crystal, space group, case, method, remark, result
AlInO3 (aluminum indium oxide), P63/mmc, "(10-10) slab, 5.7 Å film", rev-vdW-DF2, -, calculated smallest direct gap 1.480 eV
ordered CdS0.5Se0.5, R3m, "(11-20) slab, 6.3 Å film", HSE06@PBE, -, electron affinity 3.85 eV
Ba2ZnBiSb (barium zinc bismuth antimonide), Ima2, -, HSE06+D3(BJ), doubtful: it includes the strain energy of another functional's geometry, energy of mixing from Ba2ZnBi2 and Ba2ZnSb2 in the Ibam structure 1.737 meV/atom
ordered Hf0.75Zr0.25PtGe, P-43m, -, PET-OMat-S (machine-learned potential), -, formation energy -0.98 eV/atom
Bi8O8Te3Se, C2/m, -, r2SCAN+D4, -, mean electron effective mass 0.16 m_e
Ba2PbZr2TiO9, P3m1, -, DFT (PBE), -, density 6.631 g/cm³; mean distance to the nearest neighbour 2.172 Å; lattice constant a 5.854 Å; lattice constant c 7.223 Å; mean distance from Ba to its 3 nearest neighbours 2.861 Å
CdHg2Te3, P3m1, "Bi substituting for Te (next to 1 Cd and 3 Hg), 1 in 12", r2SCAN meta-GGA, "doubtful: the moment doesn't fit the electron count, so bands are partly filled on this k-mesh", calculated gap between filled and empty levels 0.000 eV
ordered Si0.5Ge0.5, Cm, "point defect Ga_Si (site 2 of 6), 1 in 18", DFT (PBE), doubtful: it includes the strain energy of another functional's geometry, substitution energy 0.31 eV